DFT results

La$_8$N$_2$P$_4$BiSb in Amm2 | SG4 (remark: doubtful: it includes the strain energy of another functional's geometry) | formation energy referenced to the Cmcm phases of La$_4$NP$_2$Bi and La$_4$NP$_2$Sb 0.372 meV atom⁻¹